Simulation summary

Task: estimate the DFT (LDA) result for TiNbGe2 [Amm2] (+1.5% biaxial strain in the (100) plane).
Answer: density of states at the Fermi level 0.578 states/eV per atom and mean Fermi velocity 4.735 10⁵ m/s

Task: estimate the DFT (r2SCAN) result for Ti<sub>2</sub>Fe<sub>4</sub>SnC [P4/mmm, no. 123] (-3.6% biaxial strain in the (100) plane).
Answer: density of states at the Fermi level 0.058 states/eV per atom, energy relative to the unstrained cell 42.00 meV/atom and mean in-plane stress, positive in tension -17.41 GPa

Task: estimate the LDA (VWN) result for CdIn<sub>2</sub>HfO<sub>4</sub> [P-3m1, no. 164] (remark: doubtful).
Answer: density of states at the Fermi level 0.228 states/eV per atom

Q: What does DFT-PBE give for ZrTiH4 [C2/m]?
A: The density of states at the Fermi level is 0.304 states/eV per atom.